Sn3Ni2 [R-3c, no. 167], (0001) face, film thickness 10.9 Å by DFT (PBEsol) -> surface energy γ 1.51 J/m²
Ca3SeC3 [P-6m2] by DFT (r2SCAN) -> direction-averaged hole mass mh (harmonic mean) 0.675 m0
Cu6AgIr [P4/mmm, no. 123], neutral Cu monovacancy (next to 4 Ag and 8 Cu), supercell size: 32 atoms by r2SCAN+SOC -> DOS within ~0.4 eV of EF 0.571 states/eV per atom
Na2Sb2SeS3 [Pm, no. 6] by PBEsol+D3 (remark: doubtful: it includes the strain energy of another functional's geometry) -> ΔEf -0.81 eV/atom